Simulation summary

When the first intermediate in the aqueous cleavage of the Si-O bond of SiF3-OSi(OH)3 (a cluster model of SiO2) by OH⁻ with N(CH3)4⁺ (3 further explicit waters, etchant at 1 mol/L, its parts already together, associative path; at this point: adduct) is calculated with B3LYP-D4/C-PCM, the Si-O distance (bond to the leaving group) is 1.639 Å.
We ran transition-state theory on r2SCAN+rVV10 (no better than guessing on published processes) on the initial uptake of Mo(C6H6)2 with no inhibitor on bare Mo(110) surface versus a methylated amorphous SiO2 surface used to model SiOCH, with 2.8 Si-CH3 and 1.4 OH per nm² (precursor pressure at the surface 10 Pa) (remark: this method missed its lab check on sticking probabilities; first steps on ideal surfaces, not a film's selectivity; one patch of a glass that a learned potential made; the limits are for a further step that takes 1 s or no time; the slab may have a lower form; this approach missed its lab check on selectivity; uptake on Mo(110) may be too high; uptake on SiOCH may be too low) and found that its lower limit of log10 of the uptake rate on Mo(110) over that on SiOCH (250 °C) is 11.3, its lower limit of log10 of the uptake rate on Mo(110) over that on SiOCH (350 °C) is 10.2, its upper limit of log10 of the uptake rate on Mo(110) over that on SiOCH (250 °C) is 14.2 and its upper limit of log10 of the uptake rate on Mo(110) over that on SiOCH (350 °C) is 14.8.
We ran r2SCAN+rVV10 + SOC on In_Mo point defect in suspended monolayer 2H-MoS2 (remark: its spin or shape changed in this method; such values missed their lab check) and found that its transition level above valence band (0/-1) is 1.08 eV, its transition level below conduction band (0/-1) is 0.65 eV, its transition level relative to the vacuum level (0/-1) is -5.05 eV, its transition level above valence band (-1/-2) is 2.02 eV, its transition level below conduction band (-1/-2) is -0.29 eV and its transition level relative to the vacuum level (-1/-2) is -4.11 eV.
When interstitial O in amorphous In-Ga-Zn oxide (In:Ga:Zn = 3:1:1) (at a site where it rests at charge 0 as a peroxide ion, with O bonded to Zn at 1.97 Å, Ga at 2.04 Å, and O bonded to In at 2.09 Å, In at 2.19 Å, Fermi level at the conduction band minimum, against ½O2) is calculated with HSE06 (remark: a learned potential made the glass; not checked against measurements, and a related check on crystals missed; a single hole may be bound too weakly; one site in one model), the formation energy (charge -1) is 1.00 eV.
When a phosphorus-on-germanium substitution in hexagonal GeO2 (charge +1, atom: O with 1 P at 1.55 Å and 1 Ge at 1.80 Å, 1.5 Å from the defect) is calculated with r2SCAN, the Bader charge of O (ground state) is -1.45 e and the change in the Bader charge of O (from the perfect crystal) is -0.19 e.
When an N atom (bonded to 4 Ti at 1.98 to 2.07 Å; 2.2 Å from the defect's centre; in the electrode's outer plane) at a Ti vacancy (in the electrode's outer plane) in a stack of amorphous HfO2 film with TiN(001) top and bottom electrodes and 5.2 × 10¹⁴ cm⁻² of extra oxygen is calculated with r2SCAN ΔSCF (remark: atoms' shifts narrowly missed their lab check; one small model of the interface; the stack has a lower, rebuilt form; atoms move off their sites), the core-level N 1s binding-energy shift (relative to the same atom without the defect) is -0.49 eV.
When trichloro(cyclopentadienyl)hafnium adsorbed on a full inhibitor layer of bis(dimethylamino)dimethylsilane (bound by SiMe2(NMe2)2 → SiC4H12N* + C2H6N*; 1.3 per nm²), less one molecule per cell, on bare W(110) (1.48 nm² cell) is calculated with transition-state theory on r2SCAN+rVV10 (remark: not checked against measurements; the inhibitors move aside, over an unknown barrier; with estimated vibrations), the Arrhenius activation energy of molecular desorption (250 °C) is 2.25 eV, the log10 of the prefactor of molecular desorption in s⁻¹ (250 °C) is 18.7, the log10 of the rate constant of molecular desorption in s⁻¹ (150 °C) is -8.2, the log10 of the rate constant of molecular desorption in s⁻¹ (250 °C) is -3.0 and the log10 of the rate constant of molecular desorption in s⁻¹ (350 °C) is 0.4.
When a complex of hydrogen in an interstitial position and a zinc-on-aluminum substitution in sapphire (Al2O3) (charge 0, atom: O with 1 H at 0.99 Å, 3 Al at 1.88 to 2.11 Å and 1 Zn at 2.40 Å, 1.0 Å from the defect) is calculated with r2SCAN ΔSCF (remark: such values missed their lab check), the core-level O 1s binding-energy shift (relative to the perfect crystal) is 1.87 eV, the initial-state part of the O 1s shift (relative to the perfect crystal) is 1.71 eV and the final-state (screening) part of the O 1s shift (relative to the perfect crystal) is 0.16 eV.
When the gas-phase reaction Fe(CO)4(NH3) → Fe(CO)4 + NH3 is calculated with a collision-limit estimate on ωB97M(2)//PBE0-D3(BJ) (remark: not checked against measurements; far from the other functionals; a ground state's spin is unsure), the log10 of an upper bound on the high-pressure rate constant in s⁻¹ (200 °C) is -0.6, the log10 of an upper bound on the high-pressure rate constant in s⁻¹ (300 °C) is 2.8 and the log10 of an upper bound on the high-pressure rate constant in s⁻¹ (400 °C) is 5.2.
When atomic C adsorbed on Ir(111) precovered with 3.9 O per nm² (1.03 nm² cell) is calculated with rev-vdW-DF2, the shortest bond from adsorbate C to surface Ir is 1.92 Å.
We ran r2SCAN on As substituting for Si at the (113) twin boundary in C54 TiSi2 (one solute atom per 0.72 nm², with a the shortest axis and c the longest) (remark: not checked against measurements; the fracture surfaces are metastable) and found that its Rice-Wang change in the work of separation per solute atom (negative if embrittling) (solute at its most stable site on either fracture surface) is -1.03 eV, its change in the work of separation per area (solute at its most stable site on either fracture surface) is -0.23 J/m² and its free-surface segregation energy from a substitutional site in bulk TiSi2 (negative if bound) (solute at its most stable site on either fracture surface) is -1.23 eV.
We ran HSE06 on interstitial K in cubic Y2O3 (Ia-3) and found that its distance from the K atom to its nearest neighbour, O (charge 0) is 2.43 Å.